{"compound": "La2O9Se3", "space_group": "P-1", "method": "DFT-HSE06", "largest eigenvalue of the κl tensor at 300 K (HSE06 + BTE) [W/(m·K)]": 1.20}
{"compound": "Al10F36MgNiTl2", "space_group": "P-1", "system": "temperature: 300", "method": "DFT-HSE06", "remark": "without scattering by spins", "largest eigenvalue of the κl tensor at 300 K (HSE06 + BTE) [W/(m·K)]": 3.07, "mean phonon thermal conductivity κph at 300 K for isotopically pure material (Boltzmann transport, HSE06) [W/(m·K)]": 2.60, "BTE-calculated a-axis lattice thermal conductivity κL at T = 300 K at the HSE06 level [W/(m·K)]": 2.60, "κ_lat along the b axis at 300 K from the phonon Boltzmann equation in HSE06 [W/(m·K)]": 2.71, "κL,c (300 K, BTE, HSE06) [W/(m·K)]": 3.05}
{"compound": "AlFeO3", "space_group": "R3c", "system": "temperature: 300", "method": "DFT-HSE06", "remark": "without scattering by spins", "largest eigenvalue of the κl tensor at 300 K (HSE06 + BTE) [W/(m·K)]": 17.88, "mean phonon thermal conductivity κph at 300 K for isotopically pure material (Boltzmann transport, HSE06) [W/(m·K)]": 16.91, "BTE-calculated a-axis lattice thermal conductivity κL at T = 300 K at the HSE06 level [W/(m·K)]": 16.35, "κ_lat along the b axis at 300 K from the phonon Boltzmann equation in HSE06 [W/(m·K)]": 16.35, "κL,c (300 K, BTE, HSE06) [W/(m·K)]": 17.88}
{"compound": "Ga3NaP4Sn", "space_group": "P3m1", "system": "temperature: 300", "method": "DFT-HSE06", "largest eigenvalue of the κl tensor at 300 K (HSE06 + BTE) [W/(m·K)]": 11.23, "mean phonon thermal conductivity κph at 300 K for isotopically pure material (Boltzmann transport, HSE06) [W/(m·K)]": 8.29, "fractional four-phonon scattering rate Γ4/Γ_tot of heat-carrying phonons at 300 K from the HSE06 Boltzmann transport equation (BTE) [%]": 17.1, "thermal-conductivity-weighted median phonon mean free path at 300 K from HSE06 BTE calculations [nm]": 42.5, "BTE-calculated a-axis lattice thermal conductivity κL at T = 300 K at the HSE06 level [W/(m·K)]": 11.23, "κ_lat along the b axis at 300 K from the phonon Boltzmann equation in HSE06 [W/(m·K)]": 11.23}
{"compound": "calcite-type AlBO3", "system": "temperature: 300", "method": "DFT-HSE06", "largest eigenvalue of the κl tensor at 300 K (HSE06 + BTE) [W/(m·K)]": 42.94, "mean phonon thermal conductivity κph at 300 K for isotopically pure material (Boltzmann transport, HSE06) [W/(m·K)]": 42.75, "fractional four-phonon scattering rate Γ4/Γ_tot of heat-carrying phonons at 300 K from the HSE06 Boltzmann transport equation (BTE) [%]": 3.0, "thermal-conductivity-weighted median phonon mean free path at 300 K from HSE06 BTE calculations [nm]": 35.5, "BTE-calculated a-axis lattice thermal conductivity κL at T = 300 K at the HSE06 level [W/(m·K)]": 42.94, "κ_lat along the b axis at 300 K from the phonon Boltzmann equation in HSE06 [W/(m·K)]": 42.94}
{"compound": "GeP2Pt2S", "space_group": "Pm", "method": "DFT-HSE06", "largest eigenvalue of the κl tensor at 300 K (HSE06 + BTE) [W/(m·K)]": 70.45}
{"compound": "CrO4W", "space_group": "C2/m", "system": "temperature: 300", "method": "DFT-HSE06", "remark": "without scattering by spins", "largest eigenvalue of the κl tensor at 300 K (HSE06 + BTE) [W/(m·K)]": 57.83, "mean phonon thermal conductivity κph at 300 K for isotopically pure material (Boltzmann transport, HSE06) [W/(m·K)]": 39.77, "BTE-calculated a-axis lattice thermal conductivity κL at T = 300 K at the HSE06 level [W/(m·K)]": 28.47, "κ_lat along the b axis at 300 K from the phonon Boltzmann equation in HSE06 [W/(m·K)]": 57.83, "κL,c (300 K, BTE, HSE06) [W/(m·K)]": 31.40}
{"compound": "O4Ra2Si", "space_group": "C2/m", "method": "DFT-HSE06", "largest eigenvalue of the κl tensor at 300 K (HSE06 + BTE) [W/(m·K)]": 1.57}
{"compound": "Ag2CdO4", "space_group": "I41/amd", "method": "DFT-HSE06", "largest eigenvalue of the κl tensor at 300 K (HSE06 + BTE) [W/(m·K)]": 22.52, "HSE06 lattice thermal conductivity for 50 nm grains normalized to the bulk value at 300 K [%]": 56}
{"compound": "As4CdMgSi2", "space_group": "I-4", "method": "DFT-HSE06", "largest eigenvalue of the κl tensor at 300 K (HSE06 + BTE) [W/(m·K)]": 10.95}
{"compound": "CsLiGa2S2Cl4", "space_group": "P31", "method": "DFT-HSE06", "largest eigenvalue of the κl tensor at 300 K (HSE06 + BTE) [W/(m·K)]": 0.35}
{"compound": "AlO3Sc", "space_group": "Pna21", "method": "DFT-HSE06", "largest eigenvalue of the κl tensor at 300 K (HSE06 + BTE) [W/(m·K)]": 6.13}
{"compound": "MnSe2Zn", "space_group": "I-42d", "system": "temperature: 300", "method": "DFT-HSE06", "remark": "without scattering by spins", "largest eigenvalue of the κl tensor at 300 K (HSE06 + BTE) [W/(m·K)]": 11.64, "mean phonon thermal conductivity κph at 300 K for isotopically pure material (Boltzmann transport, HSE06) [W/(m·K)]": 11.86, "BTE-calculated a-axis lattice thermal conductivity κL at T = 300 K at the HSE06 level [W/(m·K)]": 11.57, "κ_lat along the b axis at 300 K from the phonon Boltzmann equation in HSE06 [W/(m·K)]": 11.57, "κL,c (300 K, BTE, HSE06) [W/(m·K)]": 11.64}
{"compound": "CaMg2(PO4)2", "space_group": "P-3", "method": "DFT-HSE06", "largest eigenvalue of the κl tensor at 300 K (HSE06 + BTE) [W/(m·K)]": 3.38}
{"compound": "AlAs2LiSi7", "space_group": "P3m1", "system": "temperature: 300", "method": "DFT-HSE06", "largest eigenvalue of the κl tensor at 300 K (HSE06 + BTE) [W/(m·K)]": 40.31, "mean phonon thermal conductivity κph at 300 K for isotopically pure material (Boltzmann transport, HSE06) [W/(m·K)]": 29.05, "fractional four-phonon scattering rate Γ4/Γ_tot of heat-carrying phonons at 300 K from the HSE06 Boltzmann transport equation (BTE) [%]": 8.8, "thermal-conductivity-weighted median phonon mean free path at 300 K from HSE06 BTE calculations [nm]": 94.3, "BTE-calculated a-axis lattice thermal conductivity κL at T = 300 K at the HSE06 level [W/(m·K)]": 40.31, "κ_lat along the b axis at 300 K from the phonon Boltzmann equation in HSE06 [W/(m·K)]": 40.31}
{"compound": "LaN4O2P2Sc", "space_group": "C2/c", "system": "temperature: 300", "method": "DFT-HSE06", "largest eigenvalue of the κl tensor at 300 K (HSE06 + BTE) [W/(m·K)]": 12.93, "mean phonon thermal conductivity κph at 300 K for isotopically pure material (Boltzmann transport, HSE06) [W/(m·K)]": 9.52, "fractional four-phonon scattering rate Γ4/Γ_tot of heat-carrying phonons at 300 K from the HSE06 Boltzmann transport equation (BTE) [%]": 3.9, "thermal-conductivity-weighted median phonon mean free path at 300 K from HSE06 BTE calculations [nm]": 77.5, "BTE-calculated a-axis lattice thermal conductivity κL at T = 300 K at the HSE06 level [W/(m·K)]": 9.70, "κ_lat along the b axis at 300 K from the phonon Boltzmann equation in HSE06 [W/(m·K)]": 5.90}
{"compound": "Pb4Al6O12Te", "space_group": "I-43m", "system": "temperature: 300", "method": "DFT-HSE06", "largest eigenvalue of the κl tensor at 300 K (HSE06 + BTE) [W/(m·K)]": 1.38, "mean phonon thermal conductivity κph at 300 K for isotopically pure material (Boltzmann transport, HSE06) [W/(m·K)]": 1.41, "fractional four-phonon scattering rate Γ4/Γ_tot of heat-carrying phonons at 300 K from the HSE06 Boltzmann transport equation (BTE) [%]": 18.3, "thermal-conductivity-weighted median phonon mean free path at 300 K from HSE06 BTE calculations [nm]": 1.8, "BTE-calculated a-axis lattice thermal conductivity κL at T = 300 K at the HSE06 level [W/(m·K)]": 1.38, "κ_lat along the b axis at 300 K from the phonon Boltzmann equation in HSE06 [W/(m·K)]": 1.38}
{"compound": "Os2P2Th", "space_group": "Pnma", "system": "temperature: 300", "method": "DFT-HSE06", "largest eigenvalue of the κl tensor at 300 K (HSE06 + BTE) [W/(m·K)]": 15.22, "mean phonon thermal conductivity κph at 300 K for isotopically pure material (Boltzmann transport, HSE06) [W/(m·K)]": 12.90, "fractional four-phonon scattering rate Γ4/Γ_tot of heat-carrying phonons at 300 K from the HSE06 Boltzmann transport equation (BTE) [%]": 4.8, "thermal-conductivity-weighted median phonon mean free path at 300 K from HSE06 BTE calculations [nm]": 82.0, "BTE-calculated a-axis lattice thermal conductivity κL at T = 300 K at the HSE06 level [W/(m·K)]": 11.89, "κ_lat along the b axis at 300 K from the phonon Boltzmann equation in HSE06 [W/(m·K)]": 15.22}
{"compound": "Y2O2S", "space_group": "Immm", "method": "DFT-HSE06", "largest eigenvalue of the κl tensor at 300 K (HSE06 + BTE) [W/(m·K)]": 14.43}
{"compound": "Be2AlPN4", "space_group": "I-42m", "system": "temperature: 300", "method": "DFT-HSE06", "largest eigenvalue of the κl tensor at 300 K (HSE06 + BTE) [W/(m·K)]": 148.05, "mean phonon thermal conductivity κph at 300 K for isotopically pure material (Boltzmann transport, HSE06) [W/(m·K)]": 136.22, "fractional four-phonon scattering rate Γ4/Γ_tot of heat-carrying phonons at 300 K from the HSE06 Boltzmann transport equation (BTE) [%]": 1.9, "thermal-conductivity-weighted median phonon mean free path at 300 K from HSE06 BTE calculations [nm]": 172.0, "BTE-calculated a-axis lattice thermal conductivity κL at T = 300 K at the HSE06 level [W/(m·K)]": 148.05, "κ_lat along the b axis at 300 K from the phonon Boltzmann equation in HSE06 [W/(m·K)]": 148.05}
{"compound": "F4Fe", "space_group": "C2/c", "system": "temperature: 300", "method": "DFT-HSE06", "remark": "without scattering by spins", "largest eigenvalue of the κl tensor at 300 K (HSE06 + BTE) [W/(m·K)]": 1.38, "mean phonon thermal conductivity κph at 300 K for isotopically pure material (Boltzmann transport, HSE06) [W/(m·K)]": 1.11, "BTE-calculated a-axis lattice thermal conductivity κL at T = 300 K at the HSE06 level [W/(m·K)]": 1.38, "κ_lat along the b axis at 300 K from the phonon Boltzmann equation in HSE06 [W/(m·K)]": 1.38, "κL,c (300 K, BTE, HSE06) [W/(m·K)]": 0.58}
{"compound": "InGa3As4", "space_group": "P-43m", "system": "temperature: 300", "method": "DFT-HSE06", "largest eigenvalue of the κl tensor at 300 K (HSE06 + BTE) [W/(m·K)]": 25.30, "mean phonon thermal conductivity κph at 300 K for isotopically pure material (Boltzmann transport, HSE06) [W/(m·K)]": 25.54, "fractional four-phonon scattering rate Γ4/Γ_tot of heat-carrying phonons at 300 K from the HSE06 Boltzmann transport equation (BTE) [%]": 10.2, "thermal-conductivity-weighted median phonon mean free path at 300 K from HSE06 BTE calculations [nm]": 273.8, "BTE-calculated a-axis lattice thermal conductivity κL at T = 300 K at the HSE06 level [W/(m·K)]": 25.30, "κ_lat along the b axis at 300 K from the phonon Boltzmann equation in HSE06 [W/(m·K)]": 25.30}
{"compound": "Au2S", "space_group": "Pn-3m", "method": "DFT-HSE06", "largest eigenvalue of the κl tensor at 300 K (HSE06 + BTE) [W/(m·K)]": 4.75}
{"compound": "Al2As6K2LiNa9", "space_group": "P1", "system": "temperature: 300", "method": "DFT-HSE06", "largest eigenvalue of the κl tensor at 300 K (HSE06 + BTE) [W/(m·K)]": 0.63, "mean phonon thermal conductivity κph at 300 K for isotopically pure material (Boltzmann transport, HSE06) [W/(m·K)]": 0.56, "fractional four-phonon scattering rate Γ4/Γ_tot of heat-carrying phonons at 300 K from the HSE06 Boltzmann transport equation (BTE) [%]": 17.1, "thermal-conductivity-weighted median phonon mean free path at 300 K from HSE06 BTE calculations [nm]": 8.9, "BTE-calculated a-axis lattice thermal conductivity κL at T = 300 K at the HSE06 level [W/(m·K)]": 0.61, "κ_lat along the b axis at 300 K from the phonon Boltzmann equation in HSE06 [W/(m·K)]": 0.59}